With r2SCAN, we obtain for the (1 0 0) Co4Fe5 surface (I4/mmm, tetragonal) (8.4 Å film) a mean distance to the closest neighbouring atom of 2.391 angstrom, a z_max − z_min of the slab's atomic positions of 7.064 angstrom and a min. internuclear distance of 2.361 angstrom. With r2SCAN, we obtain for a neutral Y-site vacancy in In2ScYN4 (Cmmm, orthorhombic) (32-atom cell, from the pure elements) a ΔEf of 9.16 eV. With PBEsol+DMFT, we obtain for TaWCr4 (F-43m) a largest screened d-shell local moment in the paramagnetic phase of 0.279 μ_B and a maximum equal-time d-shell moment of 1.962 μ_B. Calculations on a 2D form of RuS (P4/nmm, tetragonal) (2 layers) with r2SCAN+rVV10+SOC yield a work function Φ of 4.83 eV. With HSE06, we obtain for InNbTi2 (P4/mmm, tetragonal) a near-Fermi-level density of states (DOS, window half-width ≈ 0.4 eV) of 0.752 states/eV per atom. Calculations on a neutral La-site vacancy (site 4 of 4) in Sn2La9Mg (P4/mmm, tetragonal) (24-atom cell, from the pure elements) with SevenNet-0 (machine-learned potential) yield a ΔEf of 0.56 eV. With optPBE-vdW, we obtain for a neutral C-on-Si antisite (next to 1 C) in SnSi4C2Ge3 (Cm) (30-atom cell) a near-Fermi-level density of states (DOS, window half-width ≈ 0.4 eV) of 0.159 states/eV per atom. Calculations on the (11-20) PdIr2Fe surface (R-3m, rhombohedral) (8.1 Å film) with r2SCAN (remark: doubtful: it includes the strain energy of another functional's geometry) yield a surface energy σ of 2.47 J m-2.